First-principles data

| formula | space group | functional | enthalpy of mixing ΔH_mix from the Imm2 end members MgCd4Te5 and MgCd4S5 [meV per atom] |
|---|---|---|---|
| Cd4MgTe2S3 | No. 8 | BEEF-vdW | 34.94 |